Computed values

r2SCAN on HSE06 geometries gives Ga on Hf's site next to a vacancy of O in HfZrO4 (space group Pc) (polar orthorhombic phase, Hf and Zr in alternate (001) planes, charge 0, spin 1/2, on the O site with 2 Hf and 1 Zr at a mean 2.11 Å, about C1 symmetry, nucleus: O with 1 Ga at 2.06 Å, 2 Zr at 2.14 to 2.28 Å and 1 Hf at 2.21 Å, 2.06 Å from the atom with the most spin) (remark: this charge is never the stable one; in a test radical the isotropic part was over 25% off the all-electron value) an isotropic ¹⁷O hyperfine coupling a of -46.1 MHz and an axial ¹⁷O hyperfine coupling b (A∥ = a + 2b) of -6.44 MHz. HSE06 predicts that the magnesium-magnesium pair (Mg$_{Al}$–Mg$_{Al}$) in alpha-Al$_2$O$_3$ (space group R$\bar{3}$c) (charge -1, spin 1/2, about C1 symmetry, nucleus: O with 4 Al at 1.87 to 2.02 Å, 2.51 Å from the atom with the most spin) has an isotropic ¹⁷O hyperfine coupling a of -16.0 MHz, an axial ¹⁷O hyperfine coupling b (A∥ = a + 2b) of -20.7 MHz, a net spin on the atom (in its Voronoi cell) of 0.117 electrons, a net s spin on the atom (in its PAW sphere) of 0.003 electrons and a net p spin on the atom (in its PAW sphere) of 0.105 electrons.